{"formula": "Ba2CaSi", "sg": "P63/mmc", "xc": "a learned potential, which relaxed it where DFT didn't", "volume, as a learned potential alone relaxes it [Å³ per atom]": 34.38, "formation energy, as a learned potential alone relaxes it [eV per atom]": -0.221, "energy above rivals, as a learned potential alone relaxes it [meV per atom]": 143}
{"formula": "Li6CaCu2Al", "sg": "R-3m", "xc": "a learned potential, which relaxed it where DFT didn't", "volume, as a learned potential alone relaxes it [Å³ per atom]": 18.28, "formation energy, as a learned potential alone relaxes it [eV per atom]": -0.020, "energy above rivals, as a learned potential alone relaxes it [meV per atom]": 72}